DFT results

1. Ge-I, complex of a fluorine interstitial and indium on a lattice site, at the experimental lattice parameters, charge state 0: r²SCAN average Bader charge of 3 Ge atoms 4.3 Å from the defect center 0.01 e, average Bader charge of 2 Ge atoms 4.4 Å from the defect center -0.01 e, Ge Bader charge (one atom, 6.0 Å from the defect center) -0.01 e